First-principles data

otherwise H-covered 4H-SiC(000-1), reaction C2H4(g) → C2H4* (addition to dangling bonds; one C atom bonds to each site) at two neighbouring top atoms (bare C and bare C), 0.98 nm² cell | r2SCAN+rVV10 | length after reaction of the shorter of the two C-C bonds formed: 1.57 Å | newly formed C–C bond length in the product (longer of two): 1.57 Å
Mo native oxide, modeled as a-MoO3 with 4.1 OH/nm², reaction HfCp2Me2 → HfC12H16* (in which its Hf-C bond parts; HfCp2Me2 = bis(cyclopentadienyl)dimethylhafnium), 1.46 nm² supercell | r2SCAN+rVV10 (remark: one patch of a glass that a learned potential made) | length of the new C-C bond in the product: 1.52 Å